DFT results

H at the Σ11 (113)[1-10] STGB in fcc Cu, interstitial dopant, areal concentration 1.18×10¹⁸ m⁻² / r2SCAN / minimum H-Cu distance 1.77 angstrom / Bader charge of the H solute -0.28 e / GB expansion along the plane normal, referenced to the clean GB 0.03 angstrom
amorphous oxide with a metal composition of In:Ga:Zn = 2:1:1, In atom (bonded to 6 O; 2.63 Å from the defect) at interstitial H (charge -1; as a hydroxyl; nearest metals In at 2.6 Å, Zn at 2.6 Å, In at 2.6 Å, In at 2.6 Å and Zn at 2.7 Å) / r2SCAN (remark: such values missed their lab check, which had only other elements; a learned potential made the glass; it may ionize in a larger cell; metals trap two of the electrons, and in HSE06 such forms are almost never as stable as charge +1) / nuclear quadrupole interaction constant C_Q(¹¹⁵In) -224 MHz / quadrupolar asymmetry 0.39
diamond cubic Si (space group Fd-3m), Pt on Si's site next to interstitial O, charge -1, spin 1/2, about Cs symmetry, nucleus: Pt with 4 Si at 2.29 to 2.34 Å, part of the defect and with the most spin / HSE06 (remark: transition-metal guests' couplings missed their lab check; sensitive to the k-mesh; much of the isotropic part may be the PAW potential's error; rough, as it's sensitive to the k-mesh; the orbital term is left out, and may be large) / isotropic hfcc for ¹⁹⁵Pt -442 MHz
amorphous oxide with a metal composition of In:Ga:Zn = 1:1:4, Ga atom (bonded to 4 O; 3.93 Å from the defect) at an O vacancy (charge 0; the missing O was bonded to 1 In, 1 Ga and 1 Zn; nearest metals In at 1.1 Å, Zn at 1.8 Å, Ga at 2.9 Å, Zn at 3.1 Å and Zn at 3.3 Å) / LAK on r²SCAN geometries (remark: such values missed their lab check; a learned potential made the glass) / ⁷¹Ga C_Q -15.0 MHz
the gas-phase dissociative ionization e⁻ + SiHF2Br → SiHFBr⁺ + F + 2 e⁻ / CCSD(T)//ωB97X-D3(BJ) (remark: not checked against measurements) / thermodynamic threshold energy at 0 K 14.70 eV
a rearranged form of bare β-Si3N4(0001), after replacing 2 N by 3 O at 0.7 places per nm², 1.50 nm² cell / rev-vdW-DF2//r²SCAN+rVV10 / vacuum-level shift ΔE_vac from the unmodified surface, with the slab-interior potential as reference 0.07 eV
F⁻ production by DEA to gas-phase WO2F2 with WO2F as the neutral fragment / CCSD(T)//ωB97X-D3(BJ) (remark: not checked against measurements) / thermodynamic threshold energy at 0 K 2.67 eV
BiPtTe (space group P213, no. 198), after r2SCAN structural relaxation / r2SCAN (remark: without dispersion, so weakly bound layers or chains may lie too far apart) / product of bulk resistivity and electron mean free path, ρ₀λ, for constant mean free path 19.5 ×10⁻¹⁶ Ω m²
[CeF2(OH)(H2O)2](aq), distorted trigonal bipyramidal, doublet / B3LYP-D4/C-PCM with no outer waters / d_min(Ce–F) 2.222 angstrom / largest cerium–fluorine bond distance 2.232 angstrom / cerium–hydroxide bond length 2.253 angstrom / length of the shortest Ce–OH₂ bond 2.638 angstrom / maximum Ce–O(water) bond length 2.659 angstrom
gaseous ScHCl2⁻, doublet, anion of: dichlorohydridoscandium / ωB97X-D3(BJ) / harmonic frequency 1 of 6 (lowest to highest) 89 1/cm / harmonic frequency 2 of 6 (lowest to highest) 165 1/cm / harmonic frequency 3 of 6 (lowest to highest) 305 1/cm / harmonic frequency 4 of 6 (lowest to highest) 342 1/cm / harmonic frequency 5 of 6 (lowest to highest) 448 1/cm / harmonic frequency 6 of 6 (lowest to highest) 1329 1/cm
second transition state in the aqueous cleavage of the Zn-O bond of Zn(OH)(H2O)2-OZn(OH)(H2O)2 (a cluster model of an oxide of In, Ga, Zn or Sn, such as IGZO or ITO) by oxalic acid, 3 further explicit waters, etchant at 1 mol/L, a path on which the metal first binds the new group; at this point: Zn-O forms / B3LYP-D4/C-PCM / Zn(central)–O(leaving) bond length 1.992 angstrom / imaginary frequency magnitude 48 1/cm / interatomic distance r(Zn-O) for the developing bond 3.169 angstrom / attack angle relative to the bond to the leaving group 77 degrees
gaseous SnH2(OH)2, name: dihydridodihydroxotin / binary-encounter-Bethe (BEB) theory on Hartree-Fock orbitals with an ωB97M-V threshold (remark: not checked against measurements) / 12 eV total electron ionisation (EI) cross-section 0.100 Å² / 15 eV total electron ionisation (EI) cross-section 0.723 Å² / 20 eV total electron ionisation (EI) cross-section 2.34 Å² / 30 eV total electron ionisation (EI) cross-section 4.88 Å² / 50 eV total electron ionisation (EI) cross-section 7.02 Å² / 70 eV total electron ionisation (EI) cross-section 7.60 Å²
gas-phase reaction AlH2(NH2) → AlH + NH3 / transition-state theory on CCSD(T)//PBE0-D3(BJ) (remark: not checked against measurements) / log10(k∞/s⁻¹) at 200 °C -19.1 / log10(k∞/s⁻¹) at 300 °C -13.4 / log10(k∞/s⁻¹) at 400 °C -9.3
amorphous indium zinc oxide with an atomic In:Zn ratio of 1:2, O atom (neighbours Zn at 1.95 Å (which has 4 O), Zn at 2.00 Å (4 O), In at 2.20 Å (4 O), In at 2.23 Å (6 O); 3.61 Å from the defect) at an O vacancy (charge +1; the missing O was bonded to 2 In and 2 Zn; nearest metals In at 1.8 Å, Zn at 2.0 Å, In at 2.6 Å, Zn at 3.0 Å and Zn at 3.0 Å) / r2SCAN (remark: not checked against measurements; a learned potential made the glass; this form is never the stable one in HSE06) / A_iso(¹⁷O) -35.3 MHz / smallest-magnitude principal value of the ¹⁷O hyperfine tensor -21.8 MHz / ¹⁷O HFC tensor principal value of intermediate magnitude -21.9 MHz / principal value of A(¹⁷O) with the largest magnitude -62.2 MHz
monoclinic hafnia, Na_i, at the lowest point of the migration energy curve / r2SCAN (remark: a rival form or path lies close; not checked against measurements) / relaxation volume at charge +1, Fermi level at the top of the valence band 7.8 Å³ / relaxation volume for q = +1, E_F at the CBM 8.7 Å³
reaction Ni(Cp)* → Ni(cyclo[CCHCHCHCH])* + H* on Ni(111) / RPBE//rev-vdW-DF2 (remark: the barrier may be too low, as DFT didn't follow the whole path) / transition-state energy relative to the adsorbed reactant 1.38 eV